Computed values

According to hybrid DFT (HSE06), the point defect V(Zn) in ZnBe₃Te₄ [No. 215] has a transition level above valence band (-1/-2) of 0.73 eV and a transition level below conduction band (-1/-2) of 1.98 eV. According to r2SCAN+rVV10 with HSE06 band edges, the point defect Ba(Sr) in BaSr₂As₂ [No. 164] (growth conditions most conducive to defect formation) has a formation energy with Fermi level in mid gap of 0.28 eV. At the hybrid DFT (HSE06) level, the (001) surface plane of BaTi₄O₉ (barium tetratitanate) [No. 59] (outermost layer 2 O, subsurface O, from the bulk band edges) shows an electron affinity of 3.8 eV. At the DFT (r2SCAN) level, Ga as a dilute alloying solute in MnP-type nickel monosilicide (remark: it replaces Si) shows a heat of solution at saturation of 0.13 eV and a change of volume of 1.9 Å³ per solute atom.